Computed values

Task: estimate the HSE06 + SOC result for holes in BGaH3NaO10P2 (No. 15) (remark: The holes are so heavy that they may hop rather than move in bands, which the calculation assumes).
Answer: peak τ-scaled power factor σS²/τ at room temperature 9.0 ×10¹⁰ W/(m K² s), peak τ-scaled power factor σS²/τ at 600 K 12 ×10¹⁰ W/(m K² s) and peak τ-scaled power factor σS²/τ at 900 K 12 ×10¹⁰ W/(m K² s)

Task: estimate the r2SCAN meta-GGA result for BrCo2Na5S4 (No. 107).
Answer: shortest Co–S distance 2.31 angstrom, shortest Na–S distance 2.85 angstrom and shortest Na–Br distance 2.90 angstrom